- β-Si3N4 (0001) slab, Si-H coverage 6.0 nm⁻² and NH coverage 6.0 nm⁻², etch step (*N)2(*NH)SiH + HF(g) + H2O(g) → (*N)(*NH)SiHF + *NH + H2O(g) (HF breaking the Si-N back bond (to *N), with H2O as the proton's relay), computational cell spanning 1.50 nm² in the surface plane: transition-state theory on HSE06-D3(BJ)//r²SCAN+rVV10 (remark: r2SCAN+rVV10 missed its lab check on barriers) log10 of the rate constant of crossing the barrier in s⁻¹ (from the adsorbed state, 25 °C) -5.3, log10 of the rate constant of crossing the barrier in s⁻¹ (from the adsorbed state, 250 °C) 2.3, log10 of the rate constant of crossing the barrier in s⁻¹ (from the adsorbed state, 600 °C) 6.4
- reaction H2* → 2 H* on Al-terminated γ-TiAl(110) precovered with 11.0 Cl per nm², 1.37 nm² of surface per periodic cell: RPBE//rev-vdW-DF2 (remark: the layer has a lower arrangement that the search missed; the barrier may be too high, as the path starts above the reactants' lowest state; the surface itself rearranges; counts from the reactant's rearranged layer; the top may be too high, as its layer is in a higher form than the reactant's; may include a further rebuilding of the surface; the layer is metastable; the saddle is mainly another motion than the bond's breaking; it binds differently on the clean surface) energy of the transition state less that on the clean surface, both relative to the gas 0.88 eV
- Zn0.67Mg0.33O in the NaCl (B1) structure with 4.17% germanium on the metal sites and compensating metal vacancies on 4.17% of them, σ = 0, single SQS configuration, Zn28Mg16Ge2O48: r²SCAN+rVV10 effective coordination number of O 5.6, mean bond length of O 2.097 Å
- hydroxylated α-Al2O3(0001), with 15.3 bridging OH per nm², reaction O-H* + B(OiPr)3 → O-B(OiPr)2* + iPrOH (first ligand exchange), calculated in a cell of 1.37 square nanometers: HSE06-D3(BJ)//r²SCAN+rVV10 (remark: not checked against measurements) adsorption energy before reaction (negative if bound) -1.01 eV, reaction energy (from the separated reactants to the separated products) -0.23 eV, reaction energy (from the separated reactants to the separated products, at the best site found) -0.37 eV, reaction energy (from the separated reactants to the adsorbed products, before desorption) -0.94 eV, desorption energy of the gaseous product 0.71 eV
- short-circuited TiN(111)/Hf0.5Zr0.5O2(001)/TiN(111) capacitor with a polar Pca2_1 film and Ti-terminated electrodes, 8 cation planes thick, ordered alloy, rock-salt TiN strained to fit the film, abrupt single-domain model, polarization counted from cubic fluorite, with 1/2 O removed and 1/2 N added for each outermost cation at its top interface, polarized away from the top interface, at the interface that the polarization points away from: r²SCAN+rVV10 (remark: not checked against measurements; the film became distorted at an interface) distance from the film's outermost cations to the electrode's first plane 2.77 Å, buckling of the electrode's first plane 0.15 Å, Bader charge of the nearer half of the electrode 6.80 e/nm², mean Bader charge of the film's outermost N -1.80 e, mean Bader charge of the film's outermost O -1.38 e, greatest height of the film's N beyond its outermost cations 1.51 Å
- C2H5/HfSi(210) adsorption system (Si-terminated surface, crystal axes chosen so that b < c < a): rev-vdW-DF2 shortest bond from adsorbate C to surface Si 1.99 Å, shortest bond from adsorbate C to surface Hf 2.74 Å, shortest bond from adsorbate H to surface Hf 2.18 Å, longest C-H bond length within the adsorbate 1.14 Å, C-C bond length within the adsorbate 1.53 Å
- otherwise hydrogen-terminated Si(111) surface, reaction Si3H8(g) → SiH(SiH3)2* + H* (dissociative adsorption) at two neighbouring top atoms (bare Si and bare Si), cell cross-section 1.15 nm² parallel to the surface: HSE06-D3(BJ)//r²SCAN+rVV10 (remark: r2SCAN+rVV10 missed its lab check on barriers; a lower path may exist) activation barrier (from the adsorbed state) 0.14 eV, transition-state energy (relative to the separated reactants) -0.49 eV, reverse barrier 2.48 eV, overall barrier (largest rise from any state to a later one) 0.14 eV
- the reaction 5 MoCl5(g) + 37 SiHCl3(g) → Mo5Si3(s) + 34 SiCl4(g) + 37/2 H2(g): ωB97M-V with measured sublimation enthalpies and rev-vdW-DF2's formation energy of the solid (remark: this method missed its lab check) reaction enthalpy at 298 K -27.83 eV
- anatase (titanium(IV) oxide), manganese dopant on a titanium site (MnTi), net magnetization 4 μB (q = -1), 5 μB (q = -2): hybrid DFT (HSE06) (remark: the carrier changes its orbital on the way; from an extrapolated curve; such barriers missed their lab check, and real ones can be far lower) Marcus capture barrier (electron capture at charge -1) 0.10 eV
- elemental ruthenium (Ru) (space group P6_3/mmc), randomly distributed Ta_Ru substitutional defects, concentration of 6.2 per 100 host sites: DFT (PBEsol) density of states at the Fermi level 0.79 states/(eV atom)
- CH2CC* → CHCC* + H*, Al/Cu-terminated η2-CuAl(001), axes b < c < a: harmonic transition-state theory on r²SCAN+rVV10//rev-vdW-DF2 (remark: the same calculation in rev-vdW-DF2 missed its lab check on barriers) log10 of the forward rate constant in s⁻¹ (200 °C) 0.6, log10 of the forward rate constant in s⁻¹ (300 °C) 2.8, log10 of the forward rate constant in s⁻¹ (400 °C) 4.4, log10 of the backward rate constant in s⁻¹ (300 °C, per site at unit coverages) 7.0
- Ni2Si (space group Pnma), dissolved Ge, rich limits set by the pure elements or spontaneous vacancies, ignoring other compounds: DFT (r2SCAN) (remark: this method missed its lab check) equilibrium activation energy of diffusion by Ni vacancies, from its most stable site (Ni-rich) 5.34 eV, equilibrium activation energy of diffusion by Ni vacancies, from its most stable site (Si-rich) 2.18 eV